As1 B5 N4 (Imm2), substitutional Zn impurity at the B site (next to 3 N), 10% Zn substitution; HSE06; DOS within ~0.4 eV of E$_{F}$ 0.018 states/eV per atom
Mg2 Ni3 Sc3 (P6$_{3}$/mcm), substitutional Au impurity at the Ni site, 1-in-12 replacement; LDA; DOS within ~0.4 eV of E$_{F}$ 0.813 states/eV per atom
Mg5 Ni1 Pd4 (P4/mmm), substitutional Co impurity at the Pd site (next to 8 Mg, 1 Ni and 5 Pd), 1-in-16 replacement; r2SCAN; DOS within ~0.4 eV of E$_{F}$ 0.367 states/eV per atom
α-nickel sulphide (P6$_{3}$/mmc), substitutional P impurity at the S site, 8.33% P doping, -1.5% biaxial strain in the (0001) plane; PBEsol; DOS within ~0.4 eV of E$_{F}$ 0.668 states/eV per atom
body-centered cubic metallic silver; WC; DOS within ~0.4 eV of E$_{F}$ 0.298 states/eV per atom
TaPtSe2Te2 (P-3m1), neutral Se-on-Pt antisite, 24-atom cell; HSE06; DOS within ~0.4 eV of E$_{F}$ 0.287 states/eV per atom
Cu4 In1 Sc1 (F$\bar{4}$3m), substitutional Ag impurity at the Cu site, 1-in-16 replacement; r²SCAN+rVV10; DOS within ~0.4 eV of E$_{F}$ 0.199 states/eV per atom
BaZnCdGa2 (C2); PBEsol; DOS within ~0.4 eV of E$_{F}$ 0.454 states/eV per atom
MgAuSb (I-4m2), under -2% of biaxial strain in the (001) plane; MVS; DOS within ~0.4 eV of E$_{F}$ 0.094 states/eV per atom
Ag1 Ba1 Bi1 (P$\bar{6}$m2); optPBE-vdW; DOS within ~0.4 eV of E$_{F}$ 0.215 states/eV per atom
Ti6MnP2 (P31m), W substituting for Ti (12-fold site), 1 in 18; HSEsol (remark: doubtful: the cell isn't fully relaxed); DOS within ~0.4 eV of E$_{F}$ 0.593 states/eV per atom
B8 Mg1 Ta3 (P6/mmm), substitutional Ag impurity at the Mg site, 1-in-4 replacement; PBEsol; DOS within ~0.4 eV of E$_{F}$ 0.250 states/eV per atom
Mo2 Ta3 W3 (P$\bar{1}$); optB88-vdW; DOS within ~0.4 eV of E$_{F}$ 0.527 states/eV per atom
Ge2 Ir1 (Fm$\bar{3}$m), substitutional Ga impurity at the Ge site, 1-in-16 replacement; PBEsol; DOS within ~0.4 eV of E$_{F}$ 0.468 states/eV per atom
Ge3 Pd2 Sc2 (P2$_{1}$/m), neutral H interstitial, 28-atom simulation cell; LDA; DOS within ~0.4 eV of E$_{F}$ 0.442 states/eV per atom
SnGe5 (Pmm2), neutral Ge vacancy (site 7 of 7), 24-atom cell; vdW-DF3-opt1; DOS within ~0.4 eV of E$_{F}$ 0.290 states/eV per atom
Au1 In4 Pd5 (P4/mmm), substitutional Cu impurity at the Au site, 1-in-4 replacement; r²SCAN+SOC; DOS within ~0.4 eV of E$_{F}$ 0.321 states/eV per atom
Ba1 P2 Zr1 (R$\bar{3}$m), neutral Li interstitial, 28-atom simulation cell; TM (remark: doubtful: the average over energy may be far from the value at the Fermi level itself, and can even change the other way); DOS within ~0.4 eV of E$_{F}$ 0.200 states/eV per atom
Ca2 Ge2 Pt1 (C2/m), substitutional Sn impurity at the Ge site (4-fold site), 1-in-12 replacement; HISS; DOS within ~0.4 eV of E$_{F}$ 0.304 states/eV per atom
C1 In1 Ni1 Rh2 (P4/mmm); HSE03 (remark: doubtful: the average over energy may be far from the value at the Fermi level itself, and can even change the other way); DOS within ~0.4 eV of E$_{F}$ 0.346 states/eV per atom
Ag2 Cr2 Ni1 Se6 (C2/m), neutral Ag antisite on the Cr site, 33-atom simulation cell; r2SCAN; DOS within ~0.4 eV of E$_{F}$ 0.331 states/eV per atom; near-E$_{F}$ spin polarization 0.79 %; total spin magnetic moment of the cell 2.629 μ_B; largest local magnetic moment (spin contribution) 2.986 μ_B
Mg4 Pd2 Sn5 (P2/m); LDA; DOS within ~0.4 eV of E$_{F}$ 0.396 states/eV per atom
Mn2Ir2Co2GaSi (P-4m2), Sn substituting for Ga, 1 in 4; r2SCAN; DOS within ~0.4 eV of E$_{F}$ 0.361 states/eV per atom; near-E$_{F}$ spin polarization 56.87 %; total spin magnetic moment of the cell 37.49 μ_B; largest local magnetic moment (spin contribution) 3.597 μ_B
Ag1 C1 Cr1 Y2 (P4/mmm), substitutional In impurity at the Ag site, 1-in-6 replacement; PBEsol; DOS within ~0.4 eV of E$_{F}$ 0.577 states/eV per atom; near-E$_{F}$ spin polarization -19.25 %; total spin magnetic moment of the cell 13.83 μ_B; largest local magnetic moment (spin contribution) 2.045 μ_B